Formula	Symmetry	Case	experimental value	Theory	Remark	Result
CaOF	C2/m, monoclinic	+2.4% biaxial strain in the (001) plane	-	PBEsol	doubtful	hole eff. mass (directional harmonic avg.) 7.572 mₑ
ordered Ga₀.₆₂₅Al₀.₃₇₅Se₀.₆₂₅S₀.₃₇₅	P3m1, trigonal	-	-	LDA	-	hole eff. mass (directional harmonic avg.) 0.442 mₑ
C₂H₆N₁₀O₂	P-1, triclinic	-	-	r2SCAN	doubtful	hole eff. mass (directional harmonic avg.) 4.795 mₑ
Ga2Al4P3Sb3	P-4m2	-2.4% biaxial strain in the (001) plane	-	rMGGAC	-	hole eff. mass (directional harmonic avg.) 0.274 mₑ
K₂SF₂Cl₄	I4/mmm, tetragonal	-	-	PBEsol	doubtful	hole eff. mass (directional harmonic avg.) 1.524 mₑ
Bi₂Te₃	P-3m1, trigonal	-1% biaxial strain in the (0001) plane	unstrained Bi2Te3 (R-3m): hole mass 0.2 m_e (300 K)	mBEEF	-	hole eff. mass (directional harmonic avg.) 0.419 mₑ
AgBi3S5	C2/m	+3% biaxial strain in the (100) plane, other dimensions held	-	r2SCAN	-	hole eff. mass (directional harmonic avg.) 0.851 mₑ; strain energy 13.33 meV/atom; mean in-plane stress σ_∥ (positive = tensile) 2.696 GPa
CsKTeF6	P312	-	-	PBEsol	doubtful: two programs disagree under PBEsol	hole eff. mass (directional harmonic avg.) 4.208 mₑ
WInO4	P-3m1	-	-	HSE06	doubtful	hole eff. mass (directional harmonic avg.) 6.230 mₑ
rhombohedral Al₄C₃	-	+1.12% shear strain between [0001] and [11-20]	-	SOGGA	-	hole eff. mass (directional harmonic avg.) 0.730 mₑ; strain energy 0.464 meV/atom; shear stress τ 1.159 GPa
C₃₀H₂₀OTe	P-1, triclinic	-	-	LDA	-	hole eff. mass (directional harmonic avg.) 3.167 mₑ
C₄Br₄S₃	P-1, triclinic	-	-	HISS+SOC	doubtful	hole eff. mass (directional harmonic avg.) 1.960 mₑ
RbNa2Ag3P2	R-3m	-	-	TASK	-	hole eff. mass (directional harmonic avg.) 0.338 mₑ
ordered AlTa₀.₅Nb₀.₅O₄	P2, monoclinic	-	-	r2SCAN	doubtful	hole eff. mass (directional harmonic avg.) 1.561 mₑ
Y₂GdScS₆	C2/m, monoclinic	-	-	r2SCAN	-	hole eff. mass (directional harmonic avg.) 0.763 mₑ; largest local spin magnetic moment μ_spin 6.763 Bohr magnetons
C₁₄H₈S₆	P2₁/c, monoclinic	at 1 GPa	-	PBEsol+D3(BJ)	-	hole eff. mass (directional harmonic avg.) 2.080 mₑ